When Bi substituting for Pb in PbCdSe2 (P63mc) (1 in 8) is calculated with r2SCAN, the computed widest gap near the Fermi level is 1.145 eV and the computed gap between filled and empty levels is 0.000 eV. We ran optPBE-vdW on a Sn atom occupying a Ge lattice site in Cu2GeTe3 (Cm) (1 in 5) (remark: doubtful: it includes the strain energy of another functional's geometry) and found that its substitution energy is -0.24 eV. We ran vdW-DF3-opt2 on A15 Nb3Te and found that its energy of formation is -0.18 eV/atom. We ran PBEsol on the (100) surface of K2CuO2 (I4/mmm) (7.7 Å film) and found that its work function is 2.93 eV.